{"compound": "CsBr2F", "space_group": "P4/mmm", "system": "+1% biaxial strain in the (001) plane", "method": "r2SCAN", "energy relative to the unstrained structure [meV atom⁻¹]": 0.447, "average in-plane stress (tensile positive) [GPa]": 0.318}
{"compound": "rock-salt TiC", "space_group": "Fm-3m", "system": "at 6 GPa", "lab value": "TiC (Fm-3m): bulk modulus = 247 GPa (initial value from lattice parameter compression, shock-based marker pressure scale, high-pressure X-ray diffraction)", "method": "PBEsol", "bulk modulus [GPa]": 292}
{"compound": "tetragonal Zn2SeTe", "space_group": "No. 115", "lab value": "ZnSe0.5Te0.5 (alloy, F-43m): band gap = 2.12 eV", "method": "GW (G0W0@PBE)", "calculated bandgap energy [eV]": 1.81}
{"compound": "cubic NaZn3", "space_group": "No. 221", "method": "r2SCAN", "V/N [Å3/atom]": 17.2}